Calculated properties

TaSiC2 (R3m); PET-OMAD-S (machine-learned potential); lowest optical phonon at the zone centre (negative if imaginary): 139.0 cm⁻¹
In2AlAsSb2 (P3m1); SevenNet-l3i5+D3(BJ) (machine-learned potential); volume: 30.9 Å³/atom
Ba₃O₆RhV (C2/c); PBE+U; net moment: 0.18 μB/atom
Pb8S3Se3Te2 (Pm); rev-vdW-DF2; mean electron mass: 0.37 m_e